According to PBEsol+D3(BJ), ordered AsSbSe0.5Te2.5 in Pm has a formation energy from the elements of -0.1 eV/atom.
At the PBEsol level, V2MnK2O7 in P-421m shows a formation energy from the elements of -2.3 eV/atom.
According to MACE-MPA-0 (machine-learned potential), ordered Li4In2Al0.5Ga0.5As in C2/m has a formation energy from the elements of -0.3 eV/atom.
At the r²SCAN level, NbSiC2 in R3m shows a formation energy from the elements of 0.0 eV/atom.
According to MACE-MPA-0+D3(BJ) (machine-learned potential), Cd6SeTe5 in Cm has a formation energy from the elements of -0.4 eV/atom.
According to rev-vdW-DF2, an ultrathin sheet of GeBi2Te4 in R-3m (thickness 1 layer) has a formation energy from the elements of -0.1 eV/atom.
According to PBEsol, ordered Ga2Te0.5S1.5Se in P1 has a formation energy from the elements of -0.5 eV/atom.
At the BLYP level, Ni4Pt2CoMnMo8 in I4/mmm (remark: doubtful: it includes the strain energy of another functional's geometry) shows a formation energy from the elements of 0.0 eV/atom.
According to rSCAN, ordered PbMo0.5W0.5O4 in I-4 (remark: doubtful: it includes the strain energy of another functional's geometry) has a formation energy from the elements of -2.1 eV/atom.
At the PBE level, VNiTe4 in P21/m (remark: doubtful: it includes the strain energy of another functional's geometry) shows a formation energy from the elements of -0.3 eV/atom.
At the PBE level, ordered Sn0.25Si0.75 in I-42d shows a formation energy from the elements of 0.3 eV/atom.
According to r²SCAN, Ru2Ni2SnGeSi2 in Pm has a formation energy from the elements of -0.3 eV/atom.
At the MACE-MPA-0 (machine-learned potential) level, Hf5ZrN6 in C2/m shows a formation energy from the elements of -1.8 eV/atom.
According to MACE-MPA-0 (machine-learned potential), Pb2SnCd3Au9 in R3 has a formation energy from the elements of -0.1 eV/atom.
According to r2SCAN+D3(BJ), an ultrathin sheet of ordered In0.25Ga0.75Se in Cm (thickness 1 layer) has a formation energy from the elements of -0.6 eV/atom.
At the LDA level, ZrS in P4/nmm shows a formation energy from the elements of -1.7 eV/atom.
According to PBE+D3(BJ), SbScSe2Te in R3m has a formation energy from the elements of -0.8 eV/atom.
At the PBEsol level, Sb2MnFeO6 in R3 (remark: not the ground state) shows a formation energy from the elements of -1.4 eV/atom.
At the LDA level, AlGaO3 in R-3 (remark: doubtful: it includes the strain energy of another functional's geometry) shows a formation energy from the elements of -2.8 eV/atom.
According to SevenNet-0+D3(BJ) (machine-learned potential), ordered TiSn0.5Si0.5O4 in I-4m2 has a formation energy from the elements of -2.4 eV/atom.
According to MACE-MPA-0 (machine-learned potential), SnCuO2 in P4mm (remark: doubtful: it includes the strain energy of another functional's geometry) has a formation energy from the elements of -0.9 eV/atom.
According to LDA, ordered Mg0.5Zn0.5GeO3 in R3 (remark: doubtful: it includes the strain energy of another functional's geometry) has a formation energy from the elements of -2.2 eV/atom.
At the PBEsol level, ordered Hf0.5Zr0.5C in R-3m shows a formation energy from the elements of -1.0 eV/atom.
At the SevenNet-0 (machine-learned potential) level, Hf2ZrSnSi4O16 in P-4m2 shows a formation energy from the elements of -2.9 eV/atom.